compound	case	theory	remark	result
an antiparallel bilayer of GaSe-type AlSe on ZrS2 sliding from AbC AccA to AbC BaaB stacking	sites lettered from the bottom, anions in capitals, strained to a common lattice	r2SCAN+rVV10	not checked against measurements	E_barrier for interlayer sliding out of AbC AccA stacking 18.53 meV per unit cell; area-normalised sliding barrier out of AbC AccA stacking 1.554 meV Å⁻²; sliding energy barrier per cell from AbC BaaB stacking 6.57 meV per unit cell; peak sliding shear stress from AbC AccA stacking 317 MPa
antiparallel bilayer of CdI2-type ZnBr2 on SnSe2 sliding from AbC AcB to AbC BaC stacking	sites labeled bottom to top, uppercase for anions and lowercase for cations, strained to the same lattice parameter	r2SCAN+rVV10	not checked against measurements; rough, as the fitted sliding curve is poor	sliding barrier out of AbC AcB stacking 13.73 meV per unit cell; sliding barrier per area out of AbC AcB stacking 1.111 meV Å⁻²; sliding barrier out of AbC BaC stacking 11.90 meV per unit cell